Computed values

1. Rb2PtSe2 in Immm, #71, lattice fixed to that of Rb2PtS2: HSE06 theoretical VBM–CBM gap 2.08 eV
2. CrIr2 in Fmmm: r²SCAN theoretical VBM–CBM gap 0.00 eV